Within DFT (PBEsol), perovskite SrTiO3 with 2 Sr replaced by Nd and 2 Ti by Al in a supercell of 8 formula units (one quasi-random cell, stress-free, space group Cm, pseudocubic axes a ≤ b ≤ c, single domain at 0 K and fixed strain) (remark: the same calculation in r2SCAN+rVV10 missed its lab check; functionals disagree on whether it's polar; seems to include a switch that may be irreversible; the cell is polar, so this may be a frozen ferroelectric's response; omits the quantum motion that keeps real SrTiO3 non-polar) is found to have a permittivity between fields of ±1 MV/cm (along a) of 140, a polarization induced by 1 MV/cm (along a, in the stiffer sense) of 7.84 μC/cm², an energy density stored at 1 MV/cm (along a, in the stiffer sense) of 3.44 J/cm³, a polarization induced by 1 MV/cm (along a, in the softer sense) of 16.82 μC/cm² and an energy density stored at 1 MV/cm (along a, in the softer sense) of 3.66 J/cm³.
Within DFT (PBEsol), the 8-formula-unit BaTiO3 perovskite supercell with 2 Pb substituted for Ba (one quasi-random cell, stress-free, space group Cm, pseudocubic axes a ≤ b ≤ c, single domain at 0 K and fixed strain) (remark: the same calculation in r2SCAN+rVV10 missed its lab check; seems to include a switch that may be irreversible; the cell is polar, so this may be a frozen ferroelectric's response) is found to have a permittivity between fields of ±1 MV/cm (along b) of 264, a polarization induced by 1 MV/cm (along b, in the stiffer sense) of 8.83 μC/cm², an energy density stored at 1 MV/cm (along b, in the stiffer sense) of 3.95 J/cm³, a polarization induced by 1 MV/cm (along b, in the softer sense) of 37.77 μC/cm² and an energy density stored at 1 MV/cm (along b, in the softer sense) of 7.31 J/cm³.
a coherent, periodic (001) multilayer of perovskite-phase SrTiO3 and SrZrO3 (1 and 3 cation planes in turn, stress-free, space group Pc, pseudocubic axes a ≤ b, single domain at 0 K and fixed strain) was studied in DFT (PBEsol) (remark: not checked against measurements; the cell is polar, so this may be a frozen ferroelectric's response; omits the quantum motion that keeps real SrTiO3 non-polar), where its permittivity between fields of ±1 MV/cm (normal to the layers) equals 50.7, its polarization induced by 1 MV/cm (normal to the layers, in the stiffer sense) equals 4.38 μC/cm² and its energy density stored at 1 MV/cm (normal to the layers, in the stiffer sense) equals 2.17 J/cm³.
Within r2SCAN+rVV10 with PBEsol's Born charges and ε∞, anatase TiO2 co-doped with 1 Nd and 1 Ta on Ti sites per 16 formula units (lowest arrangement found, stress-free, space group P1, the ideal anatase cell's axes a ≤ b, single domain at 0 K and fixed strain) (remark: this method missed its lab check; functionals disagree on whether it's polar; seems to include a switch that may be irreversible; the cell is polar, so this may be a frozen ferroelectric's response) is found to have a permittivity between fields of ±1 MV/cm (along b) of 78.7, a polarization induced by 1 MV/cm (along b, in the stiffer sense) of 4.55 μC/cm², an energy density stored at 1 MV/cm (along b, in the stiffer sense) of 2.26 J/cm³, a polarization induced by 1 MV/cm (along b, in the softer sense) of 9.22 μC/cm² and an energy density stored at 1 MV/cm (along b, in the softer sense) of 2.56 J/cm³.
perovskite BaTiO3 with 1 Sc for Ti and 1 interstitial H in 8 formula units (lowest arrangement found, stress-free, space group P1, pseudocubic axes a ≤ b ≤ c, single domain at 0 K and fixed strain) was studied in DFT (PBEsol) (remark: the same calculation in r2SCAN+rVV10 missed its lab check; seems to include a switch that may be irreversible; the cell is polar, so this may be a frozen ferroelectric's response), where its permittivity between fields of ±1 MV/cm (along a) equals 143, its polarization induced by 1 MV/cm (along a, in the stiffer sense) equals 5.53 μC/cm², its energy density stored at 1 MV/cm (along a, in the stiffer sense) equals 2.71 J/cm³, its polarization induced by 1 MV/cm (along a, in the softer sense) equals 19.64 μC/cm² and its energy density stored at 1 MV/cm (along a, in the softer sense) equals 8.08 J/cm³.
Ruddlesden-Popper-type Sr5Sn4O13 (stress-free, space group Cmc21, the ideal Ruddlesden-Popper cell's axes a ≤ b, single domain at 0 K and fixed strain) was studied in DFT-LDA (remark: not checked against measurements), where its permittivity between fields of ±1 MV/cm (along b) equals 16.2, its polarization induced by 1 MV/cm (along b, in the stiffer sense) equals 1.34 μC/cm², its energy density stored at 1 MV/cm (along b, in the stiffer sense) equals 0.67 J/cm³, its polarization induced by 1 MV/cm (along b, in the softer sense) equals 1.35 μC/cm² and its energy density stored at 1 MV/cm (along b, in the softer sense) equals 0.67 J/cm³.
Within r2SCAN+rVV10 with PBEsol's Born charges and ε∞, SrZrO3 in the perovskite structure with 1 vacant Sr site and 1 vacant O site for every 8 formula units (lowest arrangement found, stress-free, space group Pm, pseudocubic axes a ≤ b ≤ c, single domain at 0 K and fixed strain) (remark: not checked against measurements) is found to have a permittivity between fields of ±1 MV/cm (along c) of 30.4, a polarization induced by 1 MV/cm (along c) of 2.60 μC/cm² and an energy density stored at 1 MV/cm (along c) of 1.29 J/cm³.
Within r2SCAN+rVV10 with PBEsol's Born charges and ε∞, (Be + Sb)-doped rutile TiO2 (16-f.u. cell, Ti sites substituted with 1 Be and 2 Sb) (lowest arrangement found, stress-free, space group P1, the ideal rutile cell's axes a ≤ b, single domain at 0 K and fixed strain) (remark: this method missed its lab check; the rutile cell is partly reconstructed; the rutile cell can't hold a distortion that may lower it; the cell is polar, so this may be a frozen ferroelectric's response; undoped rutile TiO2 comes out much too soft) is found to have a permittivity between fields of ±1 MV/cm (along c) of 128, a polarization induced by 1 MV/cm (along c, in the stiffer sense) of 11.13 μC/cm², an energy density stored at 1 MV/cm (along c, in the stiffer sense) of 5.28 J/cm³, a polarization induced by 1 MV/cm (along c, in the softer sense) of 11.32 μC/cm² and an energy density stored at 1 MV/cm (along c, in the softer sense) of 5.39 J/cm³.